We ran DFT-r2SCAN on BaAg2Si2 (I4/mmm) (no spin) and found that its heat of formation is -0.27 eV per atom.
When NaInSe2 (R-3m) is calculated with r²SCAN+rVV10, the heat of formation is -1.02 eV per atom.
When Al8Fe4Ta (#139) is calculated with DFT-r2SCAN, the heat of formation is -0.27 eV per atom.
We ran r²SCAN+U on F6MnRb (#2) and found that its heat of formation is -2.40 eV per atom.
When LaSe2Tl (#141) is calculated with HSEsol, the heat of formation is -1.53 eV per atom.
When BiInO4Tl2 (#13) is calculated with r²SCAN+rVV10, the heat of formation is -1.18 eV per atom.
We ran DFT-r2SCAN on As3Mn2Ni (#167) and found that its heat of formation is -0.33 eV per atom.
We ran r²SCAN+rVV10 on ClGdO4Sb2 (#123) and found that its heat of formation is -2.23 eV per atom.
When Li3Cr3V2S8 (P-3m1) is calculated with DFT-r2SCAN, the heat of formation is -1.29 eV per atom.
When Ga2Te5 (#87) (no spin) is calculated with DFT-r2SCAN, the heat of formation is -0.30 eV per atom.
We ran r²SCAN+rVV10 on Hg3O2Cl2 (P-1) and found that its heat of formation is -0.59 eV per atom.
We ran DFT-PBE on B2CLaOs2 (#139) and found that its heat of formation is -0.20 eV per atom.
We ran DFT-r2SCAN on LuAgMgTe3 (R3m) and found that its heat of formation is -1.00 eV per atom.
We ran r²SCAN+D3 on Hg2As3Br (C2/c) and found that its heat of formation is -0.21 eV per atom.
When AgGe4P3 (#38) is calculated with DFT-r2SCAN, the heat of formation is 0.01 eV per atom.
When AlMoI2Br4 (Pmc21) is calculated with r²SCAN+U+rVV10, the heat of formation is -0.89 eV per atom.
We ran r²SCAN+U on Mn2O13V4 (#12) and found that its heat of formation is -2.21 eV per atom.
We ran DFT-r2SCAN on BiHf2Ni2 (#65) and found that its heat of formation is -0.41 eV per atom.
When ZrH (P4/nmm) is calculated with DFT-PBEsol, the heat of formation is -0.41 eV per atom.
We ran DFT-PBE on AlCoF6 (#225) (no spin) and found that its heat of formation is -2.54 eV per atom.
We ran DFT-HSE06 on Ga2InLuO6 (#164) and found that its heat of formation is -2.30 eV per atom.
When ordered In0.5Al0.5S (#140) is calculated with r²SCAN+rVV10, the heat of formation is -1.01 eV per atom.
When Ca2Ni3S2 (#166) is calculated with DFT-r2SCAN, the heat of formation is -0.92 eV per atom.
When HfZrAl2 (R3m) is calculated with DFT-r2SCAN, the heat of formation is -0.51 eV per atom.